Simulation summary

amorphous multicomponent oxide with In, Ga and Zn cations in a mole ratio of 3:2:1, O atom (bonded to 3 In; 3.25 Å from the defect) at an O vacancy holding two H (charge 0; as two H on metals; the missing O was bonded to 3 In and 1 Ga; nearest metals In at 2.1 Å, Ga at 2.2 Å, In at 2.4 Å, In at 2.4 Å and Ga at 3.7 Å) by HSE06 on r2SCAN geometries (remark: such values missed their lab check; a learned potential made the glass) -> ¹⁷O quadrupolar coupling constant C_Q 4.99 MHz
amorphous In-Ga-O with In:Ga = 2:1, O atom (bonded to 1 In and 2 Ga; 2.95 Å from the defect) at interstitial H (charge +1; as a hydroxyl; nearest metals In at 2.5 Å, In at 2.6 Å, Ga at 2.6 Å, In at 3.0 Å and In at 3.3 Å) by r2SCAN (remark: such values missed their lab check; a learned potential made the glass) -> ¹⁷O quadrupolar coupling constant C_Q 5.78 MHz, quadrupole asymmetry parameter η 0.06
amorphous Ga-Zn oxide (Ga:Zn = 1:5), O atom (bonded to 1 Ga and 2 Zn; 2.80 Å from the defect) at an O vacancy holding two H (charge 0; as two H on metals; the missing O was bonded to 1 Ga and 3 Zn; nearest metals Ga at 1.8 Å, Zn at 2.0 Å, Zn at 2.7 Å, Zn at 2.8 Å and Zn at 3.1 Å) by LAK on r2SCAN geometries (remark: such values missed their lab check; a learned potential made the glass) -> ¹⁷O quadrupolar coupling constant C_Q 4.22 MHz
amorphous In-Zn-O with In:Zn = 2:1, O atom (bonded to 1 In and 2 Zn; 1.99 Å from the defect) at interstitial H (charge +1; as a hydroxyl; nearest metals Zn at 2.4 Å, Zn at 2.6 Å, In at 2.7 Å, In at 2.9 Å and In at 2.9 Å) by r2SCAN (remark: such values missed their lab check; a learned potential made the glass) -> ¹⁷O quadrupolar coupling constant C_Q -4.83 MHz, quadrupole asymmetry parameter η 0.66
amorphous Ga-Zn oxide (Ga:Zn = 5:1), O atom (bonded to 3 Ga; 2.92 Å from the defect) at an O vacancy with one H 3.9 Å away (charge +1; as H on metal; the missing O was bonded to 3 Ga; the metals nearest to the vacant site are Ga at 1.8 Å, Ga at 2.1 Å, Ga at 2.4 Å, Ga at 2.9 Å and Ga at 3.2 Å) by r2SCAN (remark: such values missed their lab check; a learned potential made the glass) -> ¹⁷O quadrupolar coupling constant C_Q 6.54 MHz, quadrupole asymmetry parameter η 0.45
amorphous In-Zn-O with In:Zn = 1:5, O atom (bonded to 2 In and 1 Zn; to 2 In and 2 Zn without the defect; 2.31 Å from the defect) at an O vacancy (charge 0; the missing O was bonded to 2 In and 2 Zn; nearest metals In at 1.2 Å, Zn at 2.0 Å, In at 2.5 Å, Zn at 2.7 Å and Zn at 3.6 Å) by LAK on r2SCAN geometries (remark: such values missed their lab check; a learned potential made the glass) -> ¹⁷O quadrupolar coupling constant C_Q 4.54 MHz
amorphous In-Ga oxide (In:Ga = 1:1), O atom (bonded to 1 In and 2 Ga; 2.82 Å from the defect) at an O vacancy (charge 0; the missing O was bonded to 1 In and 2 Ga; nearest metals Ga at 1.5 Å, In at 1.6 Å, Ga at 2.6 Å, Ga at 3.3 Å and In at 3.4 Å) by HSE06 on r2SCAN geometries (remark: such values missed their lab check; a learned potential made the glass) -> ¹⁷O quadrupolar coupling constant C_Q 5.82 MHz
amorphous Ga2O3, O atom (bonded to 3 Ga at 1.83 to 1.92 Å) (the lower in coupling of 2 such), defect-free, quenched sample 5 by r2SCAN with semicore states (remark: such values missed their lab check; a learned potential made the glass) -> ¹⁷O quadrupolar coupling constant C_Q 6.22 MHz